Q: What does r²SCAN give for the (101) surface of Mo5B2P in I4/mcm (ending in half a plane of P over Mo)?
A: The surface energy γ is 2.9 J m-2.

Q: What does r²SCAN give for the (01-1) facet of In2O(PO4) in P-1 (outermost layer O, subsurface O)?
A: The surface energy γ is 1.2 J m-2.

Task: estimate the r²SCAN result for the AgRu2(P2O7)2 (001) surface in P-1 (outermost layer half a layer of AgRu, subsurface O).
Answer: surface energy γ 1.3 J m-2

Task: estimate the r²SCAN result for the intermetallic La6PtSn2 (10-10) surface in P-62m (outermost layer half a layer of La2Pt, subsurface La).
Answer: surface energy γ 0.9 J m-2

Task: estimate the r2SCAN+rVV10 result for the Ca2GeS4 (110) surface in Pnma (outermost layer S, subsurface S).
Answer: surface energy γ 0.9 J m-2

Q: What does r²SCAN give for the (0001) surface of AgInSe2 in R-3m (ending in half a plane of In over Se)?
A: The surface energy γ is 0.5 J m-2.

Q: What does r2SCAN+rVV10 give for the (11-20) facet of barium yttrium scandium sulfide (Ba3YScS6) in R-3c (outermost layer 2 Ba, subsurface 2 S)?
A: The surface energy γ is 0.7 J m-2.

Q: What does r2SCAN+rVV10 give for the ZnInAsTe (11-20) surface in R3m (outermost layer ZnInAsTe, subsurface ZnInAsTe)?
A: The surface energy γ is 0.6 J m-2.

Q: What does r²SCAN give for the intermetallic Zr6RhBi2 (10-10) surface in P-62m (outermost layer Zr, subsurface Bi)?
A: The surface energy γ is 1.4 J m-2.

Q: What does r²SCAN give for the 6H-zinc sulfide (21-30) surface (outermost layer half a layer of ZnS, subsurface ZnS)?
A: The surface energy γ is 0.6 J m-2.

Q: What does r2SCAN+rVV10 give for the (10-10) facet of lanthanum palladium arsenide (La2PdAs2) in P63/mmc (outermost layer As (out of La2As), subsurface 2 La (out of La2As) and Pd2As2)?
A: The surface energy γ is 1.3 J m-2.

Q: What does r²SCAN give for the (100) facet of copper nickel fluoride (Cu2NiF5) in Cmcm (outermost layer Cu2NiF5, subsurface Cu2NiF5)?
A: The surface energy γ is 0.4 J m-2.

Task: estimate the r2SCAN+rVV10 result for the V2P4S13 (011) surface in P-1 (outermost layer 2 S, subsurface 2 S and S).
Answer: surface energy γ 0.3 J m-2

Task: estimate the r²SCAN result for the strontium tellurite (10-1) surface in P21/c (outermost layer O, subsurface O and O).
Answer: surface energy γ 0.4 J m-2

Q: What does r2SCAN+rVV10 give for the (100) facet of yttrium telluride (YTe2) in P4/nmm (outermost layer half a layer of YTe2, subsurface YTe2)?
A: The surface energy γ is 0.7 J m-2.

Task: estimate the r2SCAN+U result for the (110) facet of Na2VO(P2O7) in P21/c (outermost layer O, subsurface O and O).
Answer: surface energy γ 0.6 J m-2

Q: What does r2SCAN+rVV10 give for the C15H12CoN6O3 (100) surface in P-1 (outermost layer N (out of CNH2), subsurface N, C (out of C3NH), C, C, 2 C, H, C2NH (out of C3NH), C, C, NH, CH2 (out of CNH2) and H)?
A: The surface energy γ is 0.3 J m-2.

Q: What does r²SCAN give for the (001) facet of copper zinc iridium oxide (CuZn2IrO6) in P21/c (outermost layer Zn, subsurface O)?
A: The surface energy γ is 1.2 J m-2.

Task: estimate the r²SCAN result for the Ag2AuSiS4 (001) surface in I-42m (outermost layer half a layer of Ag, subsurface 2 S).
Answer: surface energy γ 0.3 J m-2

Task: estimate the r²SCAN result for the Sn2OF5 (001) surface in C2/m (outermost layer half a layer of Sn, subsurface F).
Answer: surface energy γ 0.3 J m-2

Task: estimate the r²SCAN result for the YCo2AsN (001) surface in Cmcm (outermost layer half a layer of YAs, subsurface Co).
Answer: surface energy γ 1.6 J m-2

Task: estimate the r2SCAN+rVV10 result for the TeSe2 (01-18) surface in R-3m (outermost layer Se, subsurface Te).
Answer: surface energy γ 0.3 J m-2

Q: What does r²SCAN give for the Ti2OF5 (110) surface in I4/mmm (outermost layer half a layer of F, subsurface Ti2OF3)?
A: The surface energy γ is 0.6 J m-2.

Task: estimate the r²SCAN result for the (001) facet of yttrium bismuth oxide (Y2BiO2) in I4/mmm (outermost layer half a layer of Bi, subsurface Y).
Answer: surface energy γ 1.0 J m-2